According to PBE+D3(BJ), a two-dimensional crystal of Sn<sub>7</sub>ZnO<sub>8</sub> (No. 8) (N = 2 layers) has a mean distance to the nearest neighbour of 2.165 Å, a height between the outermost atoms of 7.197 Å and a mean spacing of the layers of 4.767 Å.
At the DFT-HSE06 level, a sheet of GeSb2STe3 (R3m) (1 layer) shows a calculated band gap of 0.62 eV.
According to DFT-r2SCAN, PdNiSi<sub>2</sub>(010) (No. 26) (film thickness 17.8 Å) has a work function of 4.29 eV.
At the PET-OMat-S (machine-learned potential) level, B2 CoAl (Pm-3m) shows a shear modulus (Hill average) of 101.8 GPa, a Young's modulus (Hill average) of 256.0 GPa, an elastic constant C11 of 260.2 GPa, an elastic constant C12 of 133.9 GPa and an elastic constant C44 of 140.2 GPa. Measurements on it find a Young's modulus of 294 GPa (B2).
At the DFT-PBE level, Cd<sub>3</sub>Sb<sub>2</sub>P<sub>4</sub> (No. 215) shows a calculated band gap of 0.00 eV.
According to MACE-MPA-0 (machine-learned potential), a neutral Te<sub>Ti</sub> center in a sheet of TiSTe (+3% in-plane biaxial strain, 36-atom supercell, referenced to the pure elements) has a formation energy of 3.45 eV.
At the DFT-PBEsol level, LaAgZnAs<sub>2</sub>(11-20) (No. 156) (film thickness 8.6 Å) shows an electron affinity of 3.24 eV.
At the WC level, a Pb<sub>Al</sub> center in C15 CaAl<sub>2</sub> (1 out of 16) shows a density of states within about 0.4 eV of the Fermi level of 0.490 states/eV per atom.